DFT results

- C1 Fe1 V1 [#156]: AM05 (remark: doubtful: it includes the strain energy of another functional's geometry) formation energy -0.19 eV per atom
- Co1 Ru3 Si8 [#166], on the lattice of CoNi3Si8: DFT-PBE density of states within about 0.4 eV of the Fermi energy 0.476 states/eV per atom
- ordered Sn0.125Si0.375Ge0.5 [#38], -3% biaxial strain in the (010) plane, other dimensions held: DFT-PBE strain energy 22.39 meV atom⁻¹, avg. in-plane stress (+ = tension) -5.390 GPa
- orthorhombic TiNiSi [Pnma]: DFT-PBEsol density of states within about 0.4 eV of the Fermi energy 0.533 states/eV per atom